Relaxed structures from a DFT study of the aqueous cleavage of the V-O bond of VO(OH)2-OVO(OH)2 (a cluster model of V2O5) by HF with H3O⁺; 3 further explicit waters, its parts already together

They can include metastable forms and fragments. Learned potentials proposed many of the starting structures.

An intermediate (1 F, 14 H, 11 O and 2 V atoms, charge +1, singlet), relaxed in B3LYP-D4 in a continuum of water:
28
pbc="F F F"
O 0.799 0.089 -2.416
V -0.152 -1.277 -1.907
O -1.678 -0.853 -1.85
O 0.094 -2.618 -3.027
O 0.353 -1.772 -0.262
V 0.752 -1.53 1.424
O -0.579 -0.033 1.618
O -0.164 -2.563 2.175
O 0.256 2.186 0.427
F 2.347 -2.339 1.442
O -2.909 -0.772 0.74
O 2.095 0.228 0.788
O 1.449 -0.688 3.252
O -0.322 2.485 -2.249
H 0.102 3.215 -2.73
H 2.603 0.003 -0.007
H -0.361 0.835 1.176
H 0.242 3.029 0.905
H -2.713 -0.816 -0.216
H 2.081 0.034 3.088
H -0.653 -3.077 -3.452
H -0.002 2.382 -0.505
H 1.6 1.053 0.567
H -1.514 -0.295 1.324
H -1.255 2.503 -2.517
H 0.747 -0.31 3.81
H 0.392 1.009 -2.426
H -3.611 -0.108 0.828

The products' complex (1 F, 14 H, 11 O and 2 V atoms, charge +1, singlet), relaxed in B3LYP-D4 in a continuum of water:
28
pbc="F F F"
O -0.058 2.04 -2.274
V -1.439 1.374 -0.978
O -2.721 1.998 -1.692
O -0.704 -0.433 -1.623
O -0.957 2.33 0.234
V 1.083 -0.444 1.934
O 2.134 -0.544 3.14
O 2.332 1.591 -1.494
O 1.868 -0.18 0.547
F -0.781 -0.598 2.116
O -0.903 -2.741 -0.302
O 0.612 1.54 2.273
O 0.863 -2.48 1.693
O -2.44 0.124 0.28
H -2.907 -0.632 -0.115
H 2.233 0.962 -0.741
H 2.761 2.377 -1.121
H -0.793 -1.293 -1.119
H -0.151 1.76 -3.201
H 0.232 -2.685 0.945
H -0.792 -3.506 -0.891
H 0.92 1.89 -1.991
H 1.385 2.123 2.356
H 0.055 1.913 1.537
H -1.864 -0.226 1.015
H -1.792 -2.839 0.079
H 0.136 -0.459 -2.11
H 1.686 -2.962 1.507

The reactants' complex (1 F, 14 H, 11 O and 2 V atoms, charge +1, singlet), relaxed in B3LYP-D4 in a continuum of water:
28
pbc="F F F"
O 1.298 -3.502 1.091
V 0.935 -1.972 1.109
O -0.828 -1.786 1.196
O 1.674 -1.188 2.514
O 1.555 -1.209 -0.367
V 1.43 -0.347 -1.903
O 2.835 -0.345 -2.605
O 0.911 1.334 -1.607
O 0.231 -1.144 -2.934
F 2.099 2.955 1.183
O -1.632 0.806 1.571
O -1.631 1.538 -0.884
O 0.82 1.494 2.663
O -2.387 -0.507 -2.186
H -1.428 -2.552 1.191
H 2.235 -1.665 3.152
H 1.473 2.1 -1.824
H 0.46 -1.524 -3.802
H -1.672 1.283 0.111
H 1.571 2.34 1.776
H 1.221 0.6 2.706
H -2.45 0.943 2.074
H -0.661 1.589 -1.129
H -2.003 0.731 -1.423
H -1.488 -0.169 1.521
H -0.089 1.336 2.313
H -1.534 -0.83 -2.552
H -2.944 -0.308 -2.955

The reactants' complex (1 F, 14 H, 11 O and 2 V atoms, charge +1, singlet), relaxed in B3LYP-D4 in a continuum of water:
28
pbc="F F F"
O 3.27 1.734 -0.316
V 2.362 0.556 0.204
O 2.55 0.388 1.968
O 2.816 -0.959 -0.616
O 0.677 0.894 -0.125
V -1.053 1.143 -0.485
O -1.127 2.581 -1.107
O -1.658 1.375 1.184
O -0.715 0.251 -2.375
F -0.858 -1.865 2.509
O 0.001 0.287 3.119
O -1.382 -1.06 -0.055
O 0.507 -2.016 -1.795
O -3.053 0.766 -1.078
H 3.174 0.951 2.46
H 3.566 -0.981 -1.237
H 0.616 -2.803 -2.349
H -0.199 -0.604 -2.335
H 0.926 0.352 2.79
H -0.458 -0.96 2.817
H -0.534 0.836 2.5
H -3.251 0.993 -2.003
H -1.25 -1.327 0.881
H -0.236 0.842 -2.979
H 1.391 -1.798 -1.425
H -0.767 -1.626 -0.574
H -2.063 2.233 1.403
H -3.252 -0.183 -0.981

The reactants' complex (1 F, 14 H, 11 O and 2 V atoms, charge +1, singlet), relaxed in B3LYP-D4 in a continuum of water:
28
pbc="F F F"
O 2.578 1.691 -0.268
V 1.445 0.442 0.3
O 1.368 0.675 1.851
O 1.715 -0.28 -1.877
O -0.123 1.099 -0.268
V -1.787 1.454 -0.657
O -1.873 2.867 -1.351
O -2.748 1.472 0.849
O 3.177 -0.793 0.487
F -0.964 -1.81 2.457
O -1.365 0.485 3.009
O 0.645 -1.471 0.382
O -0.54 -1.838 -1.953
O -2.42 0.205 -1.76
H -0.487 0.897 2.917
H 1.747 0.48 -2.478
H -0.816 -2.678 -2.348
H 3.79 -0.718 -0.264
H 3.026 2.234 0.405
H -1.162 -0.821 2.716
H -1.903 0.867 2.273
H -1.319 -1.239 -1.97
H 0.052 -1.623 1.16
H 2.932 -1.733 0.541
H 0.96 -0.832 -2.183
H 0.137 -1.741 -0.434
H -3.273 2.256 1.092
H -2.791 0.453 -2.626
